Simulation summary

rVV10 predicts that Mo3TaSe7Cl in Cm, #8 (pair in the far arrangement) has a D(E) averaged from about 0.4 eV below to about 0.4 eV above EF of 0.386 states/eV per atom and an E_int of the pair (< 0 for attraction) of -0.936 eV. PET-OMat-S (machine-learned potential) gives Li2AlGaTe4 in Pc a volume of 30.7 Å3/atom.